Calculated properties

1. MoSi₂ [No. 139], Si-rich by 0.2 at.%: r²SCAN + dilute-defect thermodynamics (remark: this method missed its lab check on diffusion in compounds; a lower path may exist; may not be converged with the cell's size) effective activation energy at 300 °C of diffusion by the Si antisite-vacancy pair, formation plus migration (in the basal plane) 4.44 eV, effective activation energy at 300 °C of diffusion by the Mo interstitial, formation plus migration (in the basal plane) 12.52 eV